Calculated properties

According to r2SCAN meta-GGA, orthorhombic NiIrSi2 (Pmc2_1) has an electronic density of states N(E_F) with SO coupling of 0.31 per eV per atom and an atomization energy per atom with SOC of 5.66 eV per atom.
At the r2SCAN+rVV10 level, rhombohedral In12SnBi7 (R-3) shows an electronic density of states N(E_F) with SO coupling of 0.42 per eV per atom.
At the r2SCAN meta-GGA level, tetragonal Ba2CuIO6 (I4/mmm) shows an electronic density of states N(E_F) with SO coupling of 0.12 per eV per atom.
According to r2SCAN meta-GGA, tetragonal La5Zn2Bi (I4/mcm) has an electronic density of states N(E_F) with SO coupling of 0.74 per eV per atom.
According to r2SCAN meta-GGA, orthorhombic Hf5Ru6In (Immm) has an electronic density of states N(E_F) with SO coupling of 0.23 per eV per atom.
According to r2SCAN meta-GGA, Y4PtGa3 (Imm2) has an electronic density of states N(E_F) with SO coupling of 0.57 per eV per atom.
At the r2SCAN meta-GGA level, monoclinic Ni2IrCu2Zn2 (C2/m) shows an electronic density of states N(E_F) with SO coupling of 0.49 per eV per atom and an atomization energy per atom with SOC of 3.84 eV per atom.
According to r2SCAN meta-GGA, TiCuAu2 (Pmmn) has an electronic density of states N(E_F) with SO coupling of 0.56 per eV per atom.
According to r2SCAN meta-GGA, hexagonal Mo2Rh3Pt3 (P-6m2) has an electronic density of states N(E_F) with SO coupling of 1.07 per eV per atom.
At the r2SCAN meta-GGA level, monoclinic TiTa2C2 (C2/c) shows an electronic density of states N(E_F) with SO coupling of 0.52 per eV per atom and an atomization energy per atom with SOC of 7.72 eV per atom.
According to r2SCAN meta-GGA, monoclinic Ce3Th2PaN6 (C2/m) has an electronic density of states N(E_F) with SO coupling of 0.58 per eV per atom.
At the r2SCAN meta-GGA level, tetragonal TaNbSi2As2 (P4mm) shows an electronic density of states N(E_F) with SO coupling of 0.20 per eV per atom.
At the r2SCAN meta-GGA level, tetragonal CaScAuZn (P4mm) shows an electronic density of states N(E_F) with SO coupling of 0.59 per eV per atom.
At the r2SCAN meta-GGA level, ZrTa2Ru3 (P4/mmm) shows an electronic density of states N(E_F) with SO coupling of 0.65 per eV per atom and an atomization energy per atom with SOC of 6.97 eV per atom.
At the r2SCAN meta-GGA level, tetragonal Y5PtS4 (I4/mmm) shows an electronic density of states N(E_F) with SO coupling of 0.42 per eV per atom and an atomization energy per atom with SOC of 5.78 eV per atom.
According to r2SCAN meta-GGA, monoclinic Sr2PtSn3 (Cm) has an electronic density of states N(E_F) with SO coupling of 0.30 per eV per atom.
At the r2SCAN+rVV10 level, hexagonal EuAu3(CN)6·3H2O (P6_3/mcm) shows an electronic density of states N(E_F) with SO coupling of 0.28 per eV per atom.
At the r2SCAN meta-GGA level, Ca3OsN3 (Cmcm) shows an electronic density of states N(E_F) with SO coupling of 0.24 per eV per atom and an atomization energy per atom with SOC of 4.94 eV per atom.
At the r2SCAN meta-GGA level, monoclinic BiZrS2 (C2/c) shows an electronic density of states N(E_F) with SO coupling of 0.45 per eV per atom.
According to r2SCAN meta-GGA, monoclinic Ta32N3 (P2/m) has an electronic density of states N(E_F) with SO coupling of 0.89 per eV per atom and an atomization energy per atom with SOC of 7.54 eV per atom.
According to r2SCAN meta-GGA, Ta3WRu2 (P4/mmm) has an electronic density of states N(E_F) with SO coupling of 0.57 per eV per atom and an atomization energy per atom with SOC of 7.40 eV per atom.
At the r2SCAN meta-GGA level, tetragonal Sr2Rh3AgSn4 (P-4m2) shows an electronic density of states N(E_F) with SO coupling of 0.58 per eV per atom.
According to r2SCAN meta-GGA, orthorhombic YPtAl2 (Cmcm) has an electronic density of states N(E_F) with SO coupling of 0.34 per eV per atom and an atomization energy per atom with SOC of 5.18 eV per atom.
According to r2SCAN meta-GGA, cubic TiTaCrCo (F-43m) has an electronic density of states N(E_F) with SO coupling of 0.36 per eV per atom and an atomization energy per atom with SOC of 5.17 eV per atom.
At the r2SCAN+rVV10 level, La6P3TeSe2 (C2/m) shows an electronic density of states N(E_F) with SO coupling of 0.40 per eV per atom.
At the r2SCAN meta-GGA level, hexagonal CaRh6Ge3Sb (P-6m2) shows an electronic density of states N(E_F) with SO coupling of 0.32 per eV per atom.
According to r2SCAN meta-GGA, monoclinic Au6Zn2In (C2/m) has an electronic density of states N(E_F) with SO coupling of 0.27 per eV per atom.
According to r2SCAN meta-GGA, hexagonal URhAl (P-62m) has an electronic density of states N(E_F) with SO coupling of 0.83 per eV per atom.
According to r2SCAN+rVV10, trigonal SnP (tin monophosphide) (P-3m1) has an electronic density of states N(E_F) with SO coupling of 0.20 per eV per atom.
According to r2SCAN meta-GGA, cubic Re3Fe2 (P4_132) has an electronic density of states N(E_F) with SO coupling of 0.83 per eV per atom.
At the r2SCAN+U+rVV10 level, Tl2NiI6 (C2/m) shows an electronic density of states N(E_F) with SO coupling of 0.59 per eV per atom.
At the r2SCAN meta-GGA level, monoclinic Pt4SnGe (C2/c) shows an electronic density of states N(E_F) with SO coupling of 0.19 per eV per atom.